| formula | theory | remark | excess energy of the grain boundary per unit area [J/m2] |
|---|---|---|---|
| the Σ33 (441)[1-10] symmetric tilt grain boundary in CsCl-type NiAl | RPBE | not checked against measurements | 1.123 |
| the asymmetric 92° grain boundary (1 1 1)/(-1 5 -4) in C49 ZrSi2 | GGA-PBEsol | not checked against measurements; a lower structure may exist | 1.32 |
| Σ5(670)/(9-20)[001] asymmetric tilt GB in fcc Cu | RPBE | the same calculation in r2SCAN missed its lab check | 0.865 |
| the Σ33 (225)[1-10] symmetric tilt grain boundary in CsCl-type IrAl | GGA-PBEsol | not checked against measurements | 1.322 |